First-principles data

| crystal | symmetry | theory | volume [Å³ per atom] |
|---|---|---|---|
| intermetallic BaNa₄Y₄ | I4/mmm, No. 139 | PET-OMat-S (machine-learned potential) | 35.7 |
| Cd5Hg2Te7 | R3m | HSE06 | 35.3 |